crystal	symmetry	system	functional	remark	result
Pb2CaI6	C2/m, no. 12	-	HISS	-	calculated smallest direct gap 3.605 eV
RhY	P63/mmc, no. 194	-	HSE03	-	lowest zone-centre optic mode frequency (negative when imaginary) 119.2 1/cm
VS2	R-3m, no. 166	-	r²SCAN+D3(BJ)	-	lowest zone-centre optic mode frequency (negative when imaginary) 145.0 1/cm
Co9TiTa2	P-3m1, no. 164	+3% biaxial strain in the (0001) plane	r²SCAN	-	average volume per atom 12.0 A^3/atom
RbTl2CO3F	P21/m	-	GGA-PBEsol	doubtful: the cell and its end members may not have kept one structure	energy relative to the composition-weighted average of Tl3CO3F and Rb3CO3F in their P63/m forms -13.82 meV atom⁻¹
ScO2	P-1, no. 2	+1% uniaxial strain along [001]	GGA-PBEsol	-	mean density of states in a window of roughly ±0.2 eV centred on EF 0.310 states/eV per atom; strain-induced change in total energy 0.442 meV atom⁻¹; σ_uniaxial (tensile > 0) 1.327 GPa
ZrHfCa2Sb4	P2/m, no. 10	-	HSE	-	average volume per atom 28.0 A^3/atom
Al2CaC2	P-3m1, no. 164	-	optPBE-vdW	without LO-TO splitting	highest optical phonon frequency at Γ 580 1/cm
In4P2BiSb	P3m1	-	PET-OMat-S (machine-learned potential)	without LO-TO splitting	highest optical phonon frequency at Γ 288 1/cm
Pb6SSeTe4	P3m1	-	vdW-DF-cx	doubtful	CBM effective mass 0.14 m0
Ti2GeAsTe2	P-4m2, no. 115	-	SCAN+rVV10	-	mean density of states in a window of roughly ±0.2 eV centred on EF 0.333 states/eV per atom
KRbH2I4	I222, no. 23	-	DFT-LDA	-	formation energy per atom -1.06 eV per atom